We ran r2SCAN with a full core hole on an O atom (neighbours Ga at 1.99 Å (which has 5 O), In at 2.12 Å (6 O), In at 2.19 Å (6 O), In at 2.19 Å (6 O)) in InGaZnO4 (amorphous) (quenched structure 6, no defects, broadening of 1 eV, energy axis shifted so the ZnO peak matches experiment) (remark: not checked against measurements; a learned potential made the glass) and found that its absolute height of the 1st of 3 peaks in the oxygen K-edge absorption spectrum is 1.26 Mb, its O K-edge absorption cross section at the 2nd of 3 peaks is 0.78 Mb and its O K-edge absorption cross section at the 3rd of 3 peaks is 0.77 Mb.
We ran DD-r2SCAN + one-dimensional multiphonon theory with HSE06 coupling on Si-site P in α-quartz silicon dioxide (P3_221) (total magnetic moment 0 μB for q = +1 and 1 μB for q = 0) (remark: one charge is never the lowest (negative U); the carrier changes its orbital on the way; from an extrapolated curve; other routes probably dominate; such values missed their lab check badly, and real capture can be far faster) and found that its electron capture cross section by direct multiphonon emission at 300 K for the defect in charge state +1 is 1e-16 cm².
We ran RPBE//rev-vdW-DF2 on the loss of one H atom from adsorbed CH2CHO to the Ru(0001) surface, leaving CH2CO* and H* and found that its forward barrier Ea,fwd, referenced to the adsorbed reactant is 0.16 eV.